When the reaction O-H* + Hf(NEtMe)4 → O-Hf(NEtMe)3* + HNEtMe (Hf(NEtMe)4 = tetrakis(ethylmethylamido)hafnium) at a full inhibitor layer of ethanol (bound by EtOH + OH* → C2H5O* + H2O; 5.9 per nm²), less one molecule per cell, on amorphous HfO₂ film surface with an areal OH density of 6.7/nm² (1.19 nm² cell) is calculated with optB88-vdW//r2SCAN+rVV10 (remark: not checked against measurements; crowded by its periodic images; one patch of a glass that a learned potential made), the energy barrier with respect to the adsorbed state is 2.43 eV.
When the reaction HfCl4 → HfCl3* + Cl* at a full inhibitor layer of phenol (bound by phenol → C6H5O* + ½ H2; 4.7 per nm²), less one molecule per cell, on bare Cu(111) (1.48 nm² cell, gas at 10 Pa) is calculated with transition-state theory on r2SCAN+rVV10 (remark: not checked against measurements; from a constrained structure, not a true saddle; the inhibitors move aside, over an unknown barrier; the product can fall back, so it assumes a further step that takes 1 s; with estimated vibrations), the log10 of the site-normalized net reaction rate in s⁻¹ at 150 °C, with competing channels neglected is -7.4, the log10 of the site-normalized net reaction rate in s⁻¹ at 250 °C, with competing channels neglected is -8.3 and the log10 of the site-normalized net reaction rate in s⁻¹ at 350 °C, with competing channels neglected is -8.9.
We ran transition-state theory on optB88-vdW//r2SCAN+rVV10 on the reaction Ru(tmm)(CO)3 → Ru(tmm)(CO)2* + CO* (Ru(tmm)(CO)3 = tricarbonyl(trimethylenemethane)ruthenium) at a full inhibitor layer of acetone (bound by acetone → C3H5O* + ½ H2; 3.4 per nm²) on clean (100)-oriented TiN surface (1.78 nm² cell, gas at 10 Pa) (remark: not checked against measurements; from a constrained structure, not a true saddle; its electronic state is in doubt; other bonds change too; the product can fall back, so it assumes a further step that takes 1 s; with estimated vibrations) and found that its log10 of the site-normalized net reaction rate in s⁻¹ at 150 °C, with competing channels neglected is -17.4, its log10 of the site-normalized net reaction rate in s⁻¹ at 250 °C, with competing channels neglected is -16.7 and its log10 of the site-normalized net reaction rate in s⁻¹ at 350 °C, with competing channels neglected is -16.1.
We ran transition-state theory on optB88-vdW//r2SCAN+rVV10 on H2O adsorbed on a full inhibitor layer of octylphosphonic acid (bound by OctPO3H2 → PC8H18O3* + ½ H2; 5.4 per nm²) on bare W(110) (1.48 nm² cell, gas at 10 Pa) (remark: r2SCAN+rVV10 missed its lab check on layers' densities and losses) and found that its log10(equilibrium coverage) of the molecularly adsorbed species at 250 °C, as a fraction of sites and with reactions neglected is -9.3.